Simulation summary

HSE predicts that a silicon antisite on the carbon site adjacent to a vanadium-on-silicon substitution in 4H-SiC (4H polytype, charge +2, spin 1/2, on the hexagonal site of C and the hexagonal site of Si, about Cs symmetry, nucleus: V with 4 C at 2.14 to 2.39 Å and 6 Si at 2.17 to 2.64 Å, part of the defect and with the most spin) has a net spin on the atom (in its Voronoi cell) of 0.889 electrons, a net s spin on the atom (in its PAW sphere) of 0.008 electrons, a net p spin on the atom (in its PAW sphere) of 0.009 electrons and a net d spin on the atom (in its PAW sphere) of 0.849 electrons.
DD-PBE0 on HSE06 geometries predicts that the zirconium-oxygen pair (Zr_Hf–O_i) in m-HfO2 (charge +1, spin 1/2, about C1 symmetry, nucleus: Zr with 8 O at 2.10 to 2.29 Å, part of the defect, 2.18 Å from the atom with the most spin) (remark: this charge is never the stable one) has a net spin on the atom (in its Voronoi cell) of -0.014 electrons.